{"formula": "B4Bi2O9", "sg": "C2, #5", "xc": "r2SCAN+rVV10", "net magnetization [μ_B/atom]": 0.00}
{"formula": "GaLi2Mn2Te5", "sg": "C2, #5", "xc": "r2SCAN", "formation energy [eV/atom]": -0.65}
{"formula": "I14Mn2W2Zr", "sg": "P1, #1", "xc": "r2SCAN", "crystal density [g/cm^3]": 5.37, "E_compound − E_competing phases [meV/atom]": 73, "cohesive energy [eV/atom]": 2.96}
{"formula": "B6MgTa2", "sg": "P6/mmm, #191", "xc": "PBE", "volume per atom [A^3/atom]": 9.4}
{"formula": "double perovskite Bi2CrFeO6", "xc": "r2SCAN", "formation energy [eV/atom]": -1.65}
{"formula": "CdO4Tc2", "sg": "Fd-3m, #227", "xc": "r2SCAN", "crystal density [g/cm^3]": 7.05, "E_compound − E_competing phases [meV/atom]": 224, "cohesive energy [eV/atom]": 4.78, "D(EF) [per eV per atom]": 0.64}
{"formula": "Cs7Rb3Se5", "sg": "I-4m2, #119", "xc": "PBE", "crystal density [g/cm^3]": 3.55, "E_compound − E_competing phases [meV/atom]": 6, "cohesive energy [eV/atom]": 2.43}
{"formula": "La6Te2SI6", "sg": "P-31m", "xc": "r2SCAN+rVV10", "formation energy [eV/atom]": -1.83}